According to r²SCAN+rVV10, wurtzite Zn0.67Mg0.33O containing 16.7 at.% calcium relative to total cations (stress-free, one quasi-random Zn24Mg16Ca8O48 cell) has a mean in-plane Born effective charge of Zn (plane normal to c) of 1.99 e, a mean Born effective charge of zinc parallel to the c axis of 2.02 e, a mean in-plane Born effective charge of Mg (plane normal to c) of 1.87 e, a mean Born effective charge of magnesium parallel to the c axis of 1.97 e, a mean in-plane Born effective charge of Ca (plane normal to c) of 2.21 e and a mean Born effective charge of calcium parallel to the c axis of 2.26 e.

At the r²SCAN+rVV10 level, wurtzite ZnO with gallium substituted on 12.5% of cation sites and a compensating cation-vacancy concentration of 6.25% of cation sites (stress-free, one quasi-random Zn39Ga6O48 cell) shows a mean in-plane Born effective charge of Zn (plane normal to c) of 2.07 e, a mean Born effective charge of zinc parallel to the c axis of 2.12 e, a mean in-plane Born effective charge of Ga (plane normal to c) of 2.74 e, a mean Born effective charge of gallium parallel to the c axis of 2.89 e, a mean in-plane Born effective charge of O (plane normal to c) of -2.02 e and a mean Born effective charge of oxygen parallel to the c axis of -2.08 e.

According to r²SCAN+rVV10, zinc-doped Hf0.5Zr0.5O2 in the polar Pca2_1 phase, Zn on 3.12% of cation sites with compensating V_O on 1.56% of O sites ((111) film at +2% biaxial strain, one quasi-random Zr16Hf15ZnO63 cell) has an average Born effective charge of Zn of 2.39 e, an average Born effective charge of Hf of 5.22 e, an average Born effective charge of Zr of 5.30 e and an average Born effective charge of O of -2.63 e.